Al3TiSc2 (Imma) | r²SCAN | magnetization M: 0.00 Bohr magnetons per atom
Ba2EuAs2O8 (R-3m) | r²SCAN | electron effective mass: 0.43 mₑ
Ag2AcPbF8 (P-1) | r²SCAN | Fermi-level DOS including spin-orbit effects: 0.70 per eV per atom
Ir2FeTi (P4/mmm) | r²SCAN | interband imaginary permittivity ε″ at 0.5 eV: 42 | interband imaginary permittivity ε″ at 0.75 eV: 50 | interband imaginary permittivity ε″ at 1 eV: 42 | interband imaginary permittivity ε″ at 1.25 eV: 30 | interband imaginary permittivity ε″ at 1.5 eV: 28 | interband imaginary permittivity ε″ at 2 eV: 31